First-principles data

L12 FePd3, Ir at the Fe position, 1 in 8 by r2SCAN meta-GGA => lattice constant a 3.866 Å, ⟨d⟩ from the doped site to its 12 NNs 2.747 Å, change in average atomic volume 0.476 %
SnSb2Te4 [R-3m], Pd at the Sb position, 1 in 8 by r2SCAN+rVV10 => lattice constant a 4.282 Å, cell parameter along the c axis 41.07 Å, ⟨d⟩ from the doped site to its 6 NNs 2.867 Å, change in average atomic volume -4.699 %
W4Ni3 [P1], Ti substituting for W (site 2 of 4), 1 in 16 by DFT (PBEsol) => lattice constant a 2.640 Å, length of lattice vector b 5.981 Å, cell parameter along the c axis 6.620 Å, ⟨d⟩ from the doped site to its 12 NNs 2.685 Å, change in average atomic volume -0.107 %
ordered Mg0.5Hg0.5S [Cm], Cu at the Mg position (site 2 of 2), 1 in 8 by HSE06 hybrid DFT => lattice constant a 4.123 Å, length of lattice vector b 6.956 Å, cell parameter along the c axis 7.103 Å, ⟨d⟩ from the doped site to its 4 NNs 2.333 Å, change in average atomic volume -1.320 %